We ran r2SCAN+D3 on β-SbO2 [No. 15] and found that its magnetic moment is 0.00 μ_B/atom.
We ran r²SCAN on PtTi5Sb3 [No. 193] and found that its magnetic moment is 0.00 μ_B/atom.
When Hf4NaS8 [No. 216] is calculated with PBE, the magnetic moment is 0.00 μ_B/atom.
We ran r²SCAN on Ba2Ni3Pd12Ag2 [R-3m] and found that its magnetic moment is 0.25 μ_B/atom.
When Mg4BaGeSb2 [No. 166] is calculated with HSEsol, the magnetic moment is 0.00 μ_B/atom.
When W2Li3N4 [No. 166] is calculated with r²SCAN, the magnetic moment is 0.00 μ_B/atom.
We ran HSEsol on BaSrAg4Se4 [P4/mmm] and found that its magnetic moment is 0.00 μ_B/atom.
We ran PBE on Ge2TeS [No. 7] and found that its magnetic moment is 0.00 μ_B/atom.